DFT results

[ωB97X-D3(BJ)] the gas-phase oxidative addition NbCp(CO)3 + NH3 → NbH(NH2)Cp(CO)3: MBO of the newly formed Nb–H bond in the product = 0.89